formula  case  theory  remark  oxygen K-edge photoabsorption cross section at peak 1 of 4 [Mb]  absolute height of the 2nd of 4 peaks in the oxygen K-edge absorption spectrum [Mb]  maximum cross-section of the 3rd of 4 peaks in the O K-edge absorption spectrum [Mb]  cross section at the 4th of 4 maxima in the O K-edge XANES [Mb]
amorphous InGaZnO₄ cooled from the melt at 270 K/ps  O atom (neighbours Zn at 1.88 Å (which has 4 O), In at 2.15 Å (5 O), In at 2.21 Å (6 O), In at 2.49 Å (6 O)), defect-free, melt-quenched sample 4, broadened by 1 eV, energy scale aligned to the experimental peak of ZnO  LAK with a full core hole on r2SCAN geometries  not checked against measurements; a learned potential made the glass  0.98  0.81  0.64  0.37